compound & space group & system & method & remark & defect formation enthalpy ΔH$_{f}$ [eV] \\
\hline
ZrTi$_{2}$N$_{3}$ & P$\bar{3}$m1, no. 164 & neutral Ti vacancy, 24-atom supercell, referenced to the pure elements & DFT (PBEsol) & - & 4.1 \\
Sc$_{4}$AlN$_{5}$ & C2/m, no. 12 & neutral Sc vacancy (site 1 of 2), 30-atom supercell, referenced to the pure elements & r2SCAN+rVV10 & doubtful: it includes the strain energy of another functional's geometry & 10.0 \\